First-principles data

Task: estimate the HSE result for a pair made of a Ga substitutional on Si and an O substitutional on C in 4H-carborundum (4H polytype, charge 0, spin 1/2, on the hexagonal site of Si and the quasi-cubic site of C, about C1 symmetry, nucleus: Si with 4 C at 1.84 to 1.89 Å, 3.15 Å from the atom with the most spin) (remark: the isotropic part lacks core polarization).
Answer: eigenvalue of A(²⁹Si) closest to zero -77.5 MHz, ²⁹Si A-tensor principal component of second-largest magnitude -77.8 MHz and largest-magnitude principal value of the ²⁹Si hyperfine tensor -82.5 MHz